Calculated properties

zinc-blende ZnSe, interstitial hydrogen atom, charge +1, C3v symmetry, local vibrational mode: the 2nd highest of 2, a bend or wag of H across its bond to Se, 2-fold degenerate; RPBE at r2SCAN's lattice; harmonic wavenumber (64-site cell, one k-point): 412 cm-1
InGaZnO4 in P2/m, Hg on Ga's site, Ga and Zn ordered in rows, charge -1, atom: O with 1 Ga at 1.83 Å, 2 Zn at 1.92 to 2.12 Å and 1 Hg at 2.27 Å, 2.3 Å from the defect; r2SCAN ΔSCF (remark: such values missed their lab check); core-level O 1s binding-energy shift (relative to the same site in the perfect crystal): -1.00 eV; core-level O 1s binding-energy shift (relative to the mean over O's sites in the perfect crystal): -0.73 eV; initial-state part of the O 1s shift (relative to the same site in the perfect crystal): -0.75 eV; final-state (screening) part of the O 1s shift (relative to the same site in the perfect crystal): -0.25 eV
the gas-phase reaction Sc(N(CH3)2)3 → Sc(CH3NCH2)(N(CH3)2) + HN(CH3)2; transition-state theory on ωB97M(2)//PBE0-D3(BJ) with Lindemann falloff (remark: the same calculation in ωB97M-V missed its lab check on main-group rates; the saddle lies below the separated products); log10 of an upper bound on the rate constant in s⁻¹ (300 °C, in 100 Pa of N2): -3.5
HCOOH adsorbed on Ir(111) with an F precoverage of 11.6 nm⁻², 1.03 nm² cell; optB88-vdW//rev-vdW-DF2 (remark: the same calculation in rev-vdW-DF2 missed its lab check on clean surfaces); adsorption energy (negative if bound): -1.80 eV; change in adsorption energy from the clean surface (positive if weaker): -1.04 eV
β-phase Ga2O3 (C2/m) at a doping level of 1.6×10²¹ cm⁻³ (Se substituting for 2.78% of the O atoms), periodic array of neutral dopants, site beside 3 Ga (1 of them tetrahedral), at the undoped r2SCAN lattice, site symmetry m; r2SCAN (remark: not checked against measurements); mean nearest-neighbor distance of Se: 2.315 Å; shortest nearest-neighbor distance of Se: 2.259 Å; longest nearest-neighbor distance of Se: 2.343 Å; displacement of Se from the lattice site: 0.52 Å; mean nearest-neighbor distance of the replaced atom in the undoped host: 1.909 Å
zinc-blende AlAs in No. 216, phosphorus at the aluminum position, neutral, 1e20 defects/cm³, 300 K, relaxation-time approximation; HSE06 (partly with r2SCAN force constants) + T-matrix and Boltzmann transport (remark: the same calculation in r2SCAN missed its lab check; from a small supercell, whose images affect the defect strongly; the force constants are rough); phonon frequency (below which 50% of the heat is carried): 2.9 THz; phonon mean free path (below which 50% of the heat is carried): 70 nm
aqueous equilibrium [GeF3]⁻ + F⁻ ⇌ [GeF4]²⁻; r2SCAN-D4/SMD//B3LYP-D4 with 12 explicit outer waters (remark: the same calculation in ωB97M-V/SMD missed its lab check; the method's mean absolute error on like measurements is 1.9 log units); log10 of the binding constant at 25 °C: -4.8
gas-phase reaction AlMe3(C2H4) → AlMe3 + C2H4; CCSD(T)//PBE0-D3(BJ) (remark: a ligand is only loosely held); bond dissociation enthalpy at 298 K: 29.2 kJ/mol